Simulation summary

According to PBE0-D3(BJ)//ωB97X-D3(BJ), the H⁻ + CBr⁺ ion-pair channel of gas-phase CHBr under electron impact (remark: not checked against measurements; a ground state's spin is unsure) has a thermochemical threshold energy at 0 K of 11.62 eV.
At the r²SCAN-D4//ωB97X-D3(BJ) level, dissociative ionization of gaseous TiF4(C2H4) by electron impact to give TiF4 + C2H4⁺ + 2 e⁻ (remark: not checked against measurements) shows a thermochemical threshold energy at 0 K of 10.34 eV.
According to CCSD(T)//ωB97X-D3(BJ), gas-phase dissociative attachment (e + Fe(CO)(NO) → NO⁻ + Fe(CO)) (remark: not checked against measurements; some of this molecule's thresholds have a large triples correction; a ground state's spin is unsure) has a thermochemical threshold energy at 0 K of 2.30 eV.
At the r²SCAN-D4//ωB97X-D3(BJ) level, the gas-phase dissociative electron attachment e⁻ + GeH3(NMe2) → GeH2(NMe2)⁻ + H (remark: not checked against measurements) shows a thermochemical threshold energy at 0 K of 1.75 eV.
According to r²SCAN-D4//ωB97X-D3(BJ), electron-induced heterolytic cleavage of gas-phase CBr into the C cation and the Br anion (remark: not checked against measurements) has a thermochemical threshold energy at 0 K of 11.93 eV.
According to r²SCAN-D4//ωB97X-D3(BJ), the gas-phase dissociative electron attachment e⁻ + SiCl2(OMe2) → SiCl(OMe2)⁻ (as loosely held pieces) + Cl (remark: not checked against measurements) has a thermochemical threshold energy at 0 K of 3.49 eV.
At the B2GP-PLYP-D3(BJ)//ωB97X-D3(BJ) level, the gas-phase dissociative ionization e⁻ + WCl5 → WCl4 + Cl⁺ + 2 e⁻ (remark: not checked against measurements) shows a thermochemical threshold energy at 0 K of 15.76 eV.
At the B2GP-PLYP-D3(BJ)//ωB97X-D3(BJ) level, the SnO⁺ + Cl + 2e⁻ channel in electron ionization of gaseous SnOCl (remark: not checked against measurements) shows a thermochemical threshold energy at 0 K of 11.41 eV.
According to ωB97M-V//ωB97X-D3(BJ), the gas-phase dissociative ionization e⁻ + AsH(vinyl) → As(vinyl) + H⁺ + 2 e⁻ (remark: not checked against measurements) has a thermochemical threshold energy at 0 K of 16.37 eV.
According to B2GP-PLYP-D3(BJ)//ωB97X-D3(BJ), the gas-phase dissociative ionization e⁻ + CuCl(C2Me2) → CuCl + MeC≡CMe⁺ + 2 e⁻ (C2Me2: 2-butyne) (remark: not checked against measurements) has a thermochemical threshold energy at 0 K of 11.24 eV.
According to r²SCAN-D4//ωB97X-D3(BJ), the gas-phase dissociative electron attachment e⁻ + B(NMe3) → B⁻ + NMe3 (remark: not checked against measurements) has a thermochemical threshold energy at 0 K of 0.53 eV.
According to CCSD(T)//ωB97X-D3(BJ), the MoH⁺ + O + 2e⁻ channel in electron ionization of gaseous Mo(O)H (remark: not checked against measurements; a large triples correction) has a thermochemical threshold energy at 0 K of 13.63 eV.